First-principles data

Ag₂HgGeS₄ (I-42m, no. 121)
functional: DFT (r2SCAN)
remark: signs depend on the cell's orientation
piezoelectric coefficient d14: -20.2 pC/N
piezoelectric coefficient d36: -6.5 pC/N

Cr2ZrO8 (Pmn21)
functional: DFT (r2SCAN)
remark: signs depend on the cell's orientation
piezoelectric coefficient d15: 1.5 pC/N
piezoelectric coefficient d24: -4.7 pC/N
piezoelectric coefficient d31: 1.0 pC/N
piezoelectric coefficient d32: -5.0 pC/N
piezoelectric coefficient d33: 4.5 pC/N

Y2AgAuO4 (P-6m2)
functional: DFT (r2SCAN)
remark: signs depend on the cell's orientation
piezoelectric coefficient d22: 0.6 pC/N

Fe₆OF₁₁ (Cm, no. 8)
functional: r²SCAN+U and HSE06
remark: signs depend on the cell's orientation
piezoelectric coefficient d31: -0.6 pC/N
piezoelectric coefficient d32: -0.7 pC/N
piezoelectric coefficient d33: 1.2 pC/N
piezoelectric coefficient d35: 2.0 pC/N

In₂Se₂S (I4₁md, no. 109)
functional: r²SCAN+rVV10 and r²SCAN
remark: signs depend on the cell's orientation
piezoelectric coefficient d15: -12.2 pC/N
piezoelectric coefficient d31: -3.3 pC/N
piezoelectric coefficient d33: 4.3 pC/N

Y₄Al₄O₁₁ (Pm, no. 6)
functional: DFT (r2SCAN)
remark: signs depend on the cell's orientation
piezoelectric coefficient d11: 0.3 pC/N
piezoelectric coefficient d12: 0.0 pC/N
piezoelectric coefficient d13: 1.1 pC/N
piezoelectric coefficient d15: 3.5 pC/N
piezoelectric coefficient d24: 1.7 pC/N
piezoelectric coefficient d26: -2.4 pC/N

Sr2Fe2O5 (Ima2)
functional: r²SCAN+U and HSE06
remark: signs depend on the cell's orientation
piezoelectric coefficient d15: -7.7 pC/N
piezoelectric coefficient d24: -1.1 pC/N
piezoelectric coefficient d31: -5.7 pC/N
piezoelectric coefficient d32: 1.2 pC/N
piezoelectric coefficient d33: 3.5 pC/N

ZnInGaTeS3 (P1)
functional: r²SCAN+rVV10 and r²SCAN
remark: signs depend on the cell's orientation
piezoelectric coefficient d11: 1.7 pC/N
piezoelectric coefficient d12: -0.6 pC/N
piezoelectric coefficient d13: -0.1 pC/N
piezoelectric coefficient d14: -4.2 pC/N
piezoelectric coefficient d15: 1.4 pC/N
piezoelectric coefficient d16: 0.1 pC/N